Calculated properties

r2SCAN+rVV10 gives an O dangling bond (backed by one Al) with added H near the interface of amorphous Al2O3 on monolayer WSe2 (1.0 Å into the amorphous Al2O3 from interface 2) (remark: one site in one model; shallow levels aren't counted; a lower structure may be missing) a stable net charge for a Fermi energy anywhere between the band edges of the WSe$_{2}$ monolayer of 0.00 e.